Crystal	Symmetry	System	Functional	Remark	Δρ⊥/ρ0 (orbital, averaged over three axes, Bλ = 100 T·nm) [%]	Δρ⊥/ρ0 (orbital, averaged over three axes, Bλ = 1000 T·nm) [%]	Orbital Δρ/ρ (B ∥ I, three-axis average, Bℓ = 100 T nm) [%]	Orbital Δρ/ρ (B ∥ I, three-axis average, Bℓ = 1000 T nm) [%]
PdLuGe	Imm2, No. 44	relaxed using the r2SCAN functional, a the shortest axis and b the longest	PBEsol + Boltzmann transport with a constant mean free path	not checked against measurements	3.8	100	1.5	25